At the ωB97M-V/SMD//B3LYP-D4 level, the second transition state for aqueous HF2⁻ cleaving the Si-Si bond of the Si model cluster Si(SiH3)F2-SiH3 (4 further explicit waters, etchant at 1 mol/L, associative path; at this point: Si-F forms and H transfer) shows a Si-Si Wiberg bond order (bond to the leaving group) of 0.86, an intrinsic atomic orbital charge on the central Si of 1.27 e, an intrinsic atomic orbital charge on the leaving Si of 0.24 e and a Si-F Wiberg bond order (forming bond) of 0.17.
At the ωB97M-V/SMD//B3LYP-D4 level, INT1 for the aqueous F⁻ cleavage of Si-Si in SiF3-Si(OH)3 (cluster model of silicon) (3 further explicit waters, etchant at 1 mol/L, associative path; at this point: adduct) shows a Si-Si Wiberg bond order (bond to the leaving group) of 0.81, an intrinsic atomic orbital charge on the central Si of 1.57 e and an intrinsic atomic orbital charge on the leaving Si of 1.45 e.
At the ωB97M-V/SMD//B3LYP-D4 level, the second transition state for aqueous HF2⁻ cleaving the Si-Si bond of the Si model cluster SiH2(SiH3)-SiH3 (2 further explicit waters, etchant at 1 mol/L, associative path; at this point: Si-Si breaks) shows a Si-Si Wiberg bond order (bond to the leaving group) of 0.65, an intrinsic atomic orbital charge on the central Si of 0.60 e and an intrinsic atomic orbital charge on the leaving Si of 0.04 e.